| Compound | Space group | System | Method | Remark | Result |
|---|---|---|---|---|---|
| CdNa2STe | P3m1 | +3.38% shear strain between [1-100] and [0001] | SOGGA | without LO-TO splitting | highest Γ-point phonon frequency 259 cm-1 |
| Fe2Sr2OS2Cl2 | I4/mmm | -1% uniaxial strain along [001] | MACE-MPA-0 (machine-learned potential) | without LO-TO splitting | highest Γ-point phonon frequency 283 cm-1 |
| CrTi2N | R-3m | - | GGA-PBEsol | - | density of states within about 0.2 eV of the Fermi energy 0.872 states/eV per atom; ⟨v_F⟩ 2.453 10⁵ m/s; electron spin polarization in an energy window around E_F -11.86 %; single-crystal elastic constant C11 366.3 GPa; single-crystal elastic constant C12 123.2 GPa; single-crystal elastic constant C13 102.9 GPa |
| ordered AlP0.75Sb0.25 | Amm2 | -1.2% uniaxial strain along [100] | HSE | - | calculated direct gap E_g,dir 1.034 eV |
| InSe (indium monoselenide) | Cm | - | MACE-MPA-0+D3(BJ) (machine-learned potential) | - | volume per atom 30.2 Å^3/atom |
| SrZrO3 (SZO) | Pnma | - | r²SCAN50 | - | calculated energy band gap 8.73 eV |
| Rh2RuCuTa8 | I4/mmm | - | SOGGA11 | - | heat of formation -0.18 eV per atom |
| Pt5TiP | P4/mmm | - | DFT-LDA | - | density of states within about 0.2 eV of the Fermi energy 0.621 states/eV per atom |